## aqueous C6H18O3Si3 (SMILES C[Si]1(C)O[Si](C)(C)[O:2][Si:1](C)(C)O1, between its mapped atoms), before any attack
ωB97M-V/SMD//B3LYP-D4 results
Wiberg bond index of the Si–O bond to the leaving group: 0.72
q$_{IAO}$(central Si): 1.73 e
leaving O atom charge (IAO): -1.01 e
ε$_{HOMO}$: -9.817 eV
E$_{LUMO}$ (possibly a diffuse state): 0.895 eV

## second intermediate in the aqueous cleavage of the Si-O bond of Si(OH)F2-OSiH3 (a cluster model of SiO2) by water, 3 further explicit waters, in pure water, associative path; at this point: adduct
ωB97M-V/SMD//B3LYP-D4 results
Wiberg bond index of the Si–O bond to the leaving group: 0.68
q$_{IAO}$(central Si): 1.95 e
leaving O atom charge (IAO): -1.02 e

## fifth transition state in the aqueous cleavage of the Si-O bond of SiF3-OSi(OH)3 (a cluster model of SiO2) by water (helped by NH3), 3 further explicit waters, etchant at 1 mol/L, associative path; at this point: Si-O breaks
ωB97M-V/SMD//B3LYP-D4 results
Wiberg bond index of the Si–O bond to the leaving group: 0.15
q$_{IAO}$(central Si): 1.97 e
leaving O atom charge (IAO): -0.88 e

## third intermediate in the aqueous cleavage of the Si-O bond of Si(NH2)2(OH)-OSiH3 (a cluster model of silicon oxynitride) by acid hydrolysis with H3O⁺, 3 further explicit waters, etchant at 1 mol/L, associative path; at this point: adduct
ωB97M-V/SMD//B3LYP-D4 results
Wiberg bond index of the Si–O bond to the leaving group: 0.68
q$_{IAO}$(central Si): 1.86 e
leaving O atom charge (IAO): -1.03 e

## first transition state in the aqueous cleavage of the Si-O bond of SiF3-OGe(OH)3 (a cluster model of SiGe's oxide) by HF with H3O⁺, 3 further explicit waters, etchant at 1 mol/L, its parts already together, associative path; at this point: Si-F forms and H transfer
ωB97M-V/SMD//B3LYP-D4 results
Wiberg bond index of the Si–O bond to the leaving group: 0.77
q$_{IAO}$(central Si): 2.09 e
leaving O atom charge (IAO): -0.97 e
Wiberg index for the partially formed Si-F bond: 0.16

## second intermediate in the aqueous cleavage of the Si-O bond of Si(OH)2-O in the ring Si(OH)2O(SiH2O) (a cluster model of strained SiO2) by water, 3 further explicit waters, in pure water, associative path; at this point: adduct
ωB97M-V/SMD//B3LYP-D4 results
Wiberg bond index of the Si–O bond to the leaving group: 0.48
q$_{IAO}$(central Si): 1.86 e
leaving O atom charge (IAO): -1.08 e

## the second transition state in the aqueous cleavage of the Si-O bond of Si(OH)3-OH by H2F3⁻, 3 further explicit waters, etchant at 1 mol/L, associative path; at this point: Si-O breaks
ωB97M-V/SMD//B3LYP-D4 results
Wiberg bond index of the Si–O bond to the leaving group: 0.23
q$_{IAO}$(central Si): 1.95 e
leaving O atom charge (IAO): -0.76 e

## transition state in the aqueous cleavage of the Si-O bond of Si(CH3)3-OSiH3 (a cluster model of a low-k organosilicate) by water (helped by NH3), 3 further explicit waters, etchant at 1 mol/L, direct path with no adduct; at this point: Si-O forms, Si-O breaks and H transfer
ωB97M-V/SMD//B3LYP-D4 results
Wiberg bond index of the Si–O bond to the leaving group: 0.44
q$_{IAO}$(central Si): 1.49 e
leaving O atom charge (IAO): -1.00 e
Wiberg index for the partially formed Si-O bond: 0.35

## Si(NH$_2$)(OH)$_2$-OSiH$_3$ in water, before any attack on the bond shown by the dash
ωB97M-V/SMD//B3LYP-D4 results
Wiberg bond index of the Si–O bond to the leaving group: 0.70
q$_{IAO}$(central Si): 1.91 e
leaving O atom charge (IAO): -1.03 e
ε$_{HOMO}$: -10.074 eV
E$_{LUMO}$ (possibly a diffuse state): 0.682 eV

## first intermediate of Si–O bond scission in Si(OH)F$_2$-OSi(OH)$_3$ (SiO$_2$ cluster model) by HF in water, 3 further explicit waters, etchant at 1 mol/L, associative path; at this point: adduct
ωB97M-V/SMD//B3LYP-D4 results
Wiberg bond index of the Si–O bond to the leaving group: 0.67
q$_{IAO}$(central Si): 2.02 e
leaving O atom charge (IAO): -1.03 e

## third transition state in the aqueous cleavage of the Si-O bond of Si(OH)-O at a corner of the prism Si6O9, on the edge between its two triangles, whose other corners bear H (a cluster model of SiO2) by water (helped by H3PO4), 3 further explicit waters, etchant at 1 mol/L, associative path; at this point: Si-O breaks and 3 H transfers
ωB97M-V/SMD//B3LYP-D4 results
Wiberg bond index of the Si–O bond to the leaving group: 0.32
q$_{IAO}$(central Si): 1.87 e
leaving O atom charge (IAO): -0.93 e

## fourth intermediate in the aqueous cleavage of the Si-O bond of Si(NHSiH3)2(OH)-OSiH3 (a cluster model of silicon oxynitride) by HF with H3O⁺, 3 further explicit waters, etchant at 1 mol/L, its parts already together, associative path; at this point: adduct
ωB97M-V/SMD//B3LYP-D4 results
Wiberg bond index of the Si–O bond to the leaving group: 0.42
q$_{IAO}$(central Si): 1.82 e
leaving O atom charge (IAO): -0.83 e
Wiberg bond index of the newly formed Si–F bond: 0.50

## the first intermediate in the aqueous cleavage of the Si-O bond of Si(NHSiH3)2(OH)-OSiH3 (a cluster model of silicon oxynitride) by HF, 3 further explicit waters, etchant at 1 mol/L, associative path; at this point: adduct
ωB97M-V/SMD//B3LYP-D4 results
Wiberg bond index of the Si–O bond to the leaving group: 0.52
q$_{IAO}$(central Si): 1.82 e
leaving O atom charge (IAO): -1.02 e
Wiberg bond index of the newly formed Si–F bond: 0.43

## first transition state in the aqueous cleavage of the Si-O bond of Si(OSiH3)2(NH2)-OSiH3 (a cluster model of silicon oxynitride) by F⁻, 3 further explicit waters, etchant at 1 mol/L, associative path; at this point: Si-F forms
ωB97M-V/SMD//B3LYP-D4 results
Wiberg bond index of the Si–O bond to the leaving group: 0.69
q$_{IAO}$(central Si): 1.86 e
leaving O atom charge (IAO): -1.01 e
Wiberg index for the partially formed Si-F bond: 0.19

## second intermediate in the aqueous cleavage of the Si-O bond of Si(OH)3-OAl(OH)3⁻ (a cluster model of a silicate of Al) by H3PO4, 3 further explicit waters, etchant at 1 mol/L, associative path; at this point: adduct
ωB97M-V/SMD//B3LYP-D4 results
Wiberg bond index of the Si–O bond to the leaving group: 0.35
q$_{IAO}$(central Si): 1.88 e
leaving O atom charge (IAO): -0.89 e

## intermediate in the aqueous cleavage of the Si-O bond of SiH2(OH)-OSiH3 (a cluster model of hydrogen silsesquioxane) by HF2⁻, 3 further explicit waters, etchant at 1 mol/L, associative path; at this point: adduct
ωB97M-V/SMD//B3LYP-D4 results
Wiberg bond index of the Si–O bond to the leaving group: 0.51
q$_{IAO}$(central Si): 1.41 e
leaving O atom charge (IAO): -1.02 e
Wiberg bond index of the newly formed Si–F bond: 0.44

## the third transition state in the aqueous cleavage of the Si-O bond of Si(OH)3-OSiH3 (a cluster model of SiO2) by HF, 6 further explicit waters, etchant at 1 mol/L, associative path; at this point: Si-O breaks
ωB97M-V/SMD//B3LYP-D4 results
Wiberg bond index of the Si–O bond to the leaving group: 0.23
q$_{IAO}$(central Si): 1.94 e
leaving O atom charge (IAO): -0.86 e

## first transition state in the aqueous cleavage of the Si-O bond of Si(OH)3-OSiH3 (a cluster model of SiO2) by F⁻ with NH4⁺, 3 further explicit waters, etchant at 1 mol/L, its parts already together, associative path; at this point: Si-F forms
ωB97M-V/SMD//B3LYP-D4 results
Wiberg bond index of the Si–O bond to the leaving group: 0.64
q$_{IAO}$(central Si): 1.89 e
leaving O atom charge (IAO): -1.03 e
Wiberg index for the partially formed Si-F bond: 0.24

## second transition state in the aqueous cleavage of the Si-O bond of Si(CH3)3-OH (a cluster model of a low-k organosilicate) by F⁻, 3 further explicit waters, etchant at 1 mol/L, associative path; at this point: Si-O breaks
ωB97M-V/SMD//B3LYP-D4 results
Wiberg bond index of the Si–O bond to the leaving group: 0.09
q$_{IAO}$(central Si): 1.63 e
leaving O atom charge (IAO): -0.94 e

## second intermediate in the aqueous cleavage of the Si-O bond of SiH-O at a corner of the cage Si4O6, whose other corners bear H (a cluster model of hydrogen silsesquioxane) by water (helped by H3PO4), 3 further explicit waters, etchant at 1 mol/L, associative path; at this point: adduct
ωB97M-V/SMD//B3LYP-D4 results
Wiberg bond index of the Si–O bond to the leaving group: 0.53
q$_{IAO}$(central Si): 1.55 e
leaving O atom charge (IAO): -1.00 e

## the intermediate in the aqueous cleavage of the Si-O bond of Si(OSiH3)2(OCH3)-OSiH3 (a cluster model of SiO2) by F⁻, 3 further explicit waters, etchant at 1 mol/L, associative path; at this point: adduct
ωB97M-V/SMD//B3LYP-D4 results
Wiberg bond index of the Si–O bond to the leaving group: 0.65
q$_{IAO}$(central Si): 1.87 e
leaving O atom charge (IAO): -1.00 e
Wiberg bond index of the newly formed Si–F bond: 0.44

## second transition state in the aqueous cleavage of the Si-O bond of Si(OH)3-OH by NH2O⁻, 3 further explicit waters, etchant at 1 mol/L, associative path; at this point: Si-O breaks
ωB97M-V/SMD//B3LYP-D4 results
Wiberg bond index of the Si–O bond to the leaving group: 0.19
q$_{IAO}$(central Si): 1.89 e
leaving O atom charge (IAO): -0.91 e

## first transition state in the aqueous cleavage of the Si-O bond of Si(CH3)3-OSi(OH)3 (a cluster model of a silylated oxide or low-k film) by F⁻, 3 further explicit waters, etchant at 1 mol/L, associative path; at this point: Si-F forms
ωB97M-V/SMD//B3LYP-D4 results
Wiberg bond index of the Si–O bond to the leaving group: 0.54
q$_{IAO}$(central Si): 1.55 e
leaving O atom charge (IAO): -1.04 e
Wiberg index for the partially formed Si-F bond: 0.21

## second intermediate in the aqueous cleavage of the Si-O bond of Si(OH)3-OAs(OH)2 (a cluster model of arsenic-doped oxide) by HF with H3O⁺, 3 further explicit waters, etchant at 1 mol/L, its parts already together, associative path; at this point: adduct
ωB97M-V/SMD//B3LYP-D4 results
Wiberg bond index of the Si–O bond to the leaving group: 0.53
q$_{IAO}$(central Si): 1.90 e
leaving O atom charge (IAO): -0.91 e
Wiberg bond index of the newly formed Si–F bond: 0.49